First-principles data

With r2SCAN with a full core hole, we obtain for an O atom (neighbours Ga at 1.86 Å (which has 4 O), In at 2.15 Å (6 O), In at 2.35 Å (6 O), In at 2.45 Å (6 O)) in amorphous InGaZnO4 (cooled at 270 K/ps) (defect-free, quenched sample 1, 1 eV broadening, energy scale calibrated to ZnO's measured peak) (remark: such values missed their lab check; a learned potential made the glass) an onset of the O K-edge absorption (where the cross-section reaches 0.25 Mb) of 531.86 eV, a centroid of the O K-edge absorption (over 528 to 548 eV) of 538.50 eV, a peak energy of the O K-edge absorption (1st of 5 peaks) of 533.5 eV, a peak energy of the O K-edge absorption (2nd of 5 peaks) of 536.6 eV, a peak energy of the O K-edge absorption (3rd of 5 peaks) of 539.1 eV and a peak energy of the O K-edge absorption (4th of 5 peaks) of 541.8 eV.